First-principles data

Q: What does DFT (PBEsol) give for Sn2GeSiO8 (space group Imm2) (remark: without LO-TO splitting)?
A: The top optical phonon is 825 cm-1.

Q: What does PET-OMat-S (machine-learned potential) give for CrRu5 (space group Cm) (remark: without LO-TO splitting)?
A: The top optical phonon is 266 cm-1.

Q: What does EAM (force field) give for TaW6 (space group R-3) (remark: without LO-TO splitting)?
A: The top optical phonon is 210 cm-1.

Q: What does DFT (PBEsol) give for Sr2Au3Ag (space group Cm) (remark: without LO-TO splitting)?
A: The top optical phonon is 144 cm-1.